Calculated properties

| Crystal | Case | Method | Remark | Areal density of contacts from the film's Pb to the electrode's Ag [per nm²] | Shortest length of contacts from the film's Pb to the electrode's Ag [Å] | Mean length of contacts from the film's Pb to the electrode's Ag [Å] |
|---|---|---|---|---|---|---|
| MFM capacitor at 0 V (ferroelectric: tetragonal P4mm PbZr$_{0.5}$Ti$_{0.5}$O$_3$ (001), both electrodes: Ag (001)) | 17 cation planes thick, ending in PbO, ordered alloy, fcc Ag strained to fit the film, single domain, at the interface that the polarization points toward | r²SCAN+rVV10 | not checked against measurements; an interface reacted | 25.2 | 3.13 | 3.13 |